compound, space group, system, functional, remark, result
wurtzite AlN, No. 186, "defect pair of carbon substituting for nitrogen and sulfur substituting for nitrogen, global-minimum configuration found for each charge state", DFT-HSE06, its two charges lie on unlike sites or axes; not checked against measurements, "defect level E(+1/0) − E_v, hydrostatic strain with ΔV/V₀ = -1.5% 1.353 eV; defect level E(+1/0) − E_v, hydrostatic strain with ΔV/V₀ = +1.5% 1.335 eV; (+1/0) charge transition level above the VBM at -2% biaxial strain in the (001) plane 1.469 eV; (+1/0) charge transition level above the VBM at +2% biaxial strain in the (001) plane 1.211 eV; (+1/0) charge transition level above the VBM at -1% strain under uniaxial stress along [100], most favorable defect orientation 1.376 eV; (+1/0) charge transition level above the VBM at +1% strain under uniaxial stress along [100], most favorable defect orientation 1.326 eV"
"CO on fluorinated α-Al2O3(1-102), terminal F density 8.2 nm⁻², bridging F density 8.2 nm⁻²", -, "coverage 0.82 × 10¹⁴ cm⁻², molecular state", r2SCAN+rVV10, "not checked against measurements; the surface is metastable, as it has a lower form", adsorption energy (negative if bound) -0.19 eV
an extra N atom in amorphous Ta75Si25, -, "in one cell, at the most stable site, with nearby atoms Ta 2.11, Ta 2.14, Ta 2.15, Ta 2.18, Ta 2.22, Ta 2.32 Å away, without zero-point energy", RPBE on rescaled r2SCAN geometries, not checked against measurements; a learned potential made the glass, "solution energy per atom at the energetically most favourable site, relative to N2(g) -2.42 eV"
N on Si's site with added H near the interface of nitrided SiO2 on Si(001), -, 7.6 Å from interface 1 on the Si side, HISS, one site in one model; not checked against measurements, "binding energy with respect to atomic H (positive = exothermic binding), q = +1 → +1 2.35 eV"
Ru replacing Co at the coincidence heterointerface of CoSi(001) in the B20 structure and the Ti-terminated (111) face of TiN, -, "solute on the most compressed Co site, one per 1.15 nm², 6:15 cell match, 0° rotation, TiN strain 1.5% and -2.4%", DFT-r2SCAN, "not checked against measurements; an idealized interface, with no sites tried inside the TiN; r2SCAN probably overstates its magnetism; the host has moments that may be an artifact; the interface was relaxed in a higher electronic state", ΔE_seg from a substitutional site in bulk CoSi (negative = attractive) 0.01 eV
bare GeO2(110) in the rutile structure, -, "ordered monolayer of the sulfonic acid C8H18O3S (R-SO3H → RSO3* + H*, R = octyl, H* on a surface anion)", optB88-vdW on rev-vdW-DF2 geometries, "not checked against measurements; sensitive to the slab's thickness; a small difference, which magnifies errors; at one density or more, not every molecule is bonded to the surface", ΔE_rxn per additional molecule for a coverage change from 3.74 to 4.20 nm⁻² (exothermic if negative) -1.5 eV
amorphous indium gallium zinc oxide with an atomic ratio of In:Ga:Zn = 2:1:2, -, "Zn atom (with a share of the trapped electrons; neighbours O at 1.91, 2.03, 2.18 and 2.34 Å; nearest metal Zn at 2.44 Å; 2.59 Å from the defect) at interstitial H (charge -1; as a hydroxyl; nearest metals Zn at 2.6 Å, In at 2.6 Å, In at 2.9 Å, In at 2.9 Å and In at 3.0 Å)", LAK ΔSCF on r2SCAN geometries, "not checked against measurements; a learned potential made the glass; it may ionize in a larger cell; metals trap two of the electrons, and in HSE06 such forms are almost never as stable as charge +1; without the cell's charged background, about 0.2 eV higher per unit of positive charge", Zn 2p core-level shift (CLS) from the mean Zn binding energy in the pristine film -0.78 eV
a free-standing (010) film of 6 cation layers cut from polar orthorhombic (Pca21) ZrO2, -, "polar axis c, 2×1 cell, bare, doped with 1 Si for Zr per 54 Å² cell, dopants in the second cation layer", PBEsol on r2SCAN+rVV10 geometries, not checked against measurements, "energy of solution of silicon from α-cristobalite, releasing monoclinic ZrO2 0.498 eV per Si; vacuum-level step change ΔΔE_vac (doped minus undoped, dopant side minus opposite side) -0.28 eV"